Calculations on an Ca atom dissolved interstitially in amorphous SiOCN with 11% H content (energetically preferred site of each cell, arithmetic mean over cells) with DD-PBE0 on r²SCAN geometries (remark: not checked against measurements; the glass is a bond-switching model; a charge between them is left out, as it didn't stay on the guest) yield a charge-state transition level (0/+2) referenced to the VBM of 3.86 eV.